Computed values

Compound, Symmetry, System, Method, Remark, "Near-Fermi-level density of states (DOS, window half-width ≈ 0.2 eV) [states/eV per atom]"
MgYAg, P6̄2m, -, optB88-vdW, -, 0.892
PdNiSi₂, Pmn2₁, "(010) surface, 16.1 Å thick layer", DFT (LDA), -, 0.394
Ge, Ia-3, -, DFT-PBE, -, 0.181
ordered Hf₀.₅Ti₀.₅Si₂, Amm2, "(010) surface, 7.2 Å thick layer", DFT-PBEsol, -, 0.720
MnFe, P4/mmm, "(110) surface, 5.1 Å thick layer", DFT-PBEsol, doubtful, 2.391
CoAuAgGa, P4mm, -, DFT-PBEsol, doubtful, 0.518
TiVSi4, Amm2, "(010) surface, 5.2 Å film", DFT-r2SCAN, -, 0.664
Au, Im-3m, "(110) surface, 7.0 Å film", DFT-PBE, -, 0.319
ordered Hf₀.₅Zr₀.₅N, P6̄m2, "(112̄0) surface, 9.5 Å thick layer", DFT (LDA), -, 0.500
Ti2CoCuSb2, R3m, "(11-20) surface, 6.3 Å film", DFT-r2SCAN, -, 0.693
W₂Mo, I4/mmm, "(001) surface, 18.9 Å thick layer", WC, -, 0.787
WMo₂, Cmmm, -, DFT-PBEsol, -, 0.514